Simulation summary

compound; case; method; remark; highest-frequency H vibrational mode (harmonic) [cm^-1]; Bader charge on H [e]
one H atom captured in an O vacancy in a-InGaZnO_x (In:Ga:Zn = 2:3:1); q = -1, H–In = 1.81 and 2.23 Å, nearest O at 2.49 Å from H; r2SCAN; "a learned potential made the glass; this method's wavenumbers just missed their lab check"; 1455; -0.41
H interstitial in amorphous In-Zn-O (In:Zn = 1:3); -1 charge state, H coordinated to two Zn (1.77, 1.90 Å) and one In (2.10 Å), nearest O 2.50 Å from H; r2SCAN; "a learned potential made the glass; this method's wavenumbers just missed their lab check"; 1165; -0.45
one H sitting in an O vacancy of amorphous Ga-Zn oxide having Ga:Zn = 1:1; q = -1, d(H–Zn) = 1.64 Å, d(H–Ga) = 1.79 Å, d_min(H···O) = 2.63 Å; r2SCAN; "a learned potential made the glass; this method's wavenumbers just missed their lab check"; 1545; -0.44
interstitial hydrogen in amorphous InGaZnO4 quenched at 3 K/ps; q = -1, d(H–In) = 1.78 Å, d(H–Ga) = 1.88 Å, d_min(H···O) = 2.27 Å; r2SCAN; "a learned potential made the glass; this method's wavenumbers just missed their lab check"; 1750; -0.47
a-In-Ga-Zn-O (In:Ga:Zn = 3:1:1) containing an H_i defect; q = -1, H–In = 1.87 and 1.94 Å, nearest O at 2.48 Å from H; r2SCAN; "a learned potential made the glass; this method's wavenumbers just missed their lab check"; 1428; -0.43
interstitial H in amorphous In-Ga oxide (In:Ga = 1:5); charge -1, with H bonded to Ga at 1.53 Å, and 2.37 Å from the nearest O; r2SCAN; "a learned potential made the glass; this method's wavenumbers just missed their lab check"; 2073; -0.37
one H sitting in an O vacancy of amorphous In-Zn oxide having In:Zn = 1:5; q = -1, H–Zn = 1.57 and 1.70 Å, nearest O at 2.44 Å from H; r2SCAN; "a learned potential made the glass; this method's wavenumbers just missed their lab check"; 1780; -0.41
O vacancy filled by one H in amorphous Ga2O3; H attached to Ga at a distance of 1.54 Å, q = -1, no O closer to H than the one at 2.34 Å; r2SCAN; "a learned potential made the glass; this method's wavenumbers just missed their lab check"; 2031; -0.38
H interstitial in amorphous In-Zn-O (In:Zn = 5:1); q = -1, d(H–Zn) = 1.78 Å, d(H–In) = 1.88 Å, d_min(H···O) = 2.65 Å; r2SCAN; "a learned potential made the glass; this method's wavenumbers just missed their lab check"; 1275; -0.43
H interstitial in amorphous In-Ga-O (In:Ga = 3:1); q = -1, H–In = 1.85 and 1.85 Å, nearest O at 2.51 Å from H; r2SCAN; "a learned potential made the glass; this method's wavenumbers just missed their lab check"; 1622; -0.41
H interstitial in amorphous Ga-Zn-O (Ga:Zn = 2:1); H attached to Ga at a distance of 1.52 Å, q = -1, no O closer to H than the one at 2.45 Å; r2SCAN; "a learned potential made the glass; this method's wavenumbers just missed their lab check"; 2111; -0.36
one H atom captured in an O vacancy in a-InGaZnO_x (In:Ga:Zn = 1:4:1); H attached to Ga at a distance of 1.59 Å, q = +1, no O closer to H than the one at 2.52 Å; r2SCAN; "a learned potential made the glass; this method's wavenumbers just missed their lab check"; 1755; -0.43
one H sitting in an O vacancy of amorphous In-Ga oxide having In:Ga = 2:1; q = +1, H–In = 1.83 and 1.98 Å, nearest O at 2.64 Å from H; r2SCAN; "a learned potential made the glass; this method's wavenumbers just missed their lab check"; 1656; -0.47
a-In-Ga-Zn-O (In:Ga:Zn = 3:1:2) containing an H_i defect; q = -1, H–Zn = 1.63 and 1.67 Å, nearest O at 2.60 Å from H; r2SCAN; "a learned potential made the glass; this method's wavenumbers just missed their lab check"; 1712; -0.44
a-In-Ga-Zn-O (In:Ga:Zn = 1:1:2) containing an H_i defect; q = -1, d(H–Zn) = 1.67 Å, d(H–In) = 1.88 Å, d_min(H···O) = 2.71 Å; r2SCAN; "a learned potential made the glass; this method's wavenumbers just missed their lab check"; 1595; -0.44
H interstitial in amorphous In-Ga-O (In:Ga = 1:1); q = -1, H–Ga = 1.61 and 1.97 Å, nearest O at 2.42 Å from H; r2SCAN; "a learned potential made the glass; this method's wavenumbers just missed their lab check"; 1714; -0.45